{"formula": "trigonal ScTeI", "sg": "P3m1", "case": "2D slab, number of layers: 2", "xc": "LDA", "remark": "doubtful", "VBM depth below vacuum [eV]": 4.81}
{"formula": "tetragonal CsRbH₂Cl₄", "sg": "I422", "case": "(1 0 0) surface plane, 7.2 Å thick", "xc": "r²SCAN", "VBM depth below vacuum [eV]": 7.36}
{"formula": "orthorhombic In₂AlAs₃", "sg": "Imm2", "case": "(0 1 0) surface plane, 18.9 Å thick", "xc": "r²SCAN", "VBM depth below vacuum [eV]": 5.19}
{"formula": "NiBi₂F₈", "case": "Sn(Bi) center in a sheet, site fraction 1/6", "xc": "r²SCAN", "remark": "not the ground state; doubtful", "VBM depth below vacuum [eV]": 6.64}
{"formula": "Li4CuNCl2", "sg": "Immm", "case": "(010) surface, 14.7 Å film", "xc": "HISS", "VBM depth below vacuum [eV]": 2.43}
{"formula": "MgCd₄Se₅", "case": "(010)-cut slab, t_film ≈ 9 Å, surface ∥ parent {110}_cubic", "xc": "HSE", "VBM depth below vacuum [eV]": 6.42}
{"formula": "KCrO2", "sg": "P63/mmc", "case": "(11-20) surface, 6.1 Å film", "xc": "HSE", "remark": "not the ground state", "VBM depth below vacuum [eV]": 2.86}
{"formula": "ThSe2Cl2", "sg": "C2/m", "case": "sheet, 3 layers", "xc": "r2SCAN+D3(BJ)", "VBM depth below vacuum [eV]": 6.01}
{"formula": "PbSnS2", "sg": "C2/m", "case": "(010) surface, 16.4 Å film", "xc": "HSE", "remark": "doubtful: the cells may differ in a second way, such as a distortion that only some of them made, so their differences needn't come from the stated change", "VBM depth below vacuum [eV]": 4.64}
{"formula": "InGa2Al3P6", "sg": "C2", "case": "(100) surface, 5.9 Å film", "xc": "N12-SX", "VBM depth below vacuum [eV]": 6.02}
{"formula": "orthorhombic BeGeN₂", "sg": "Pna2₁", "case": "(1 0 0) surface plane, 5.1 Å thick", "xc": "HISS", "VBM depth below vacuum [eV]": 6.73}
{"formula": "CdO (cadmium oxide)", "case": "(101)-cut slab, film thickness ~10 Å", "xc": "HLE17", "VBM depth below vacuum [eV]": 7.06}
{"formula": "monoclinic Ca₂Ni₃O₈", "sg": "C2/m", "case": "(1 1 0) surface plane, 5.0 Å thick", "xc": "HSEsol", "VBM depth below vacuum [eV]": 6.38}
{"formula": "trigonal RbSnInCl₆", "sg": "P312", "case": "(112̄0) surface plane, 3.5 Å thick", "xc": "MS1", "VBM depth below vacuum [eV]": 6.93}
{"formula": "HfSnPtSe₆", "case": "neutral Hf(Sn) center in a sheet, periodic cell with 36 atoms", "xc": "mTASK", "VBM depth below vacuum [eV]": 6.03}
{"formula": "orthorhombic Mg₂MnSe₃", "sg": "Imm2", "case": "(1 0 0) surface plane, 4.2 Å thick", "xc": "LDA", "remark": "not the ground state", "VBM depth below vacuum [eV]": 5.73}